First-principles data

| Formula | Space group | Method | Remark | Result |
|---|---|---|---|---|
| Fe2ZnB2 | Cmmm, No. 65 | MACE-MPA-0 (machine-learned potential) | - | lowest zone-center optical phonon frequency (negative if imaginary) 138.8 cm⁻¹ |
| ordered Hf$_{0.5}$Ti$_{0.5}$O$_2$ | No. 113 | AM05 | - | volume 11.4 Å^3/atom |
| Ge1 S1 Se1 | No. 186 | PET-OMat-S+D3(BJ) (machine-learned potential) | without LO-TO splitting | highest-frequency Γ mode without LO–TO splitting 353 cm⁻¹ |
| Ge1 Si3 Sn2 | No. 8 | MACE-MPA-0 (machine-learned potential) | - | volume 25.4 Å^3/atom |